Calculated properties

According to HSE06 on r2SCAN+rVV10 geometries, a stack of MoS2, WS2 and WS2 (bottom to top) in AbA BaB CbC stacking (atomic planes listed from the bottom, A/B/C for anions, layers strained to share one in-plane unit cell) (remark: not checked against measurements) has a proportion of the conduction-band-edge state localised in layer 2 from the bottom of 0.00 % and a proportion of the conduction-band-edge state localised in layer 3 from the bottom of 0.00 %.

At the rev-vdW-DF2 with spin-orbit coupling level, a 3-layer stack of α-In2Se3 (fourfold side down) in AbBcA BaAcB AbBcA stacking (stacking notation starts at the bottom, capitals mark anions) (remark: not checked against measurements; rough, as the gap is nearly or fully closed) shows a proportion of the conduction-band-edge state localised in layer 2 from the bottom of 3 % and a proportion of the conduction-band-edge state localised in layer 3 from the bottom of 68 %.

According to r2SCAN+rVV10, AbA/CaC/AcA-stacked 3-layer MoSe2 (stacking notation starts at the bottom, capitals mark anions) (remark: not checked against measurements) has a proportion of the conduction-band-edge state localised in layer 2 from the bottom of 52 % and a proportion of the conduction-band-edge state localised in layer 3 from the bottom of 31 %.

At the r2SCAN+rVV10 level, monolayer MoSe2 sandwiched between two WSe2 monolayers in AbA BcB AbA registry (atomic planes listed from the bottom, A/B/C for anions, layers strained to share one in-plane unit cell) (remark: not checked against measurements) shows a proportion of the conduction-band-edge state localised in layer 2 from the bottom of 100 % and a proportion of the conduction-band-edge state localised in layer 3 from the bottom of 0.00 %.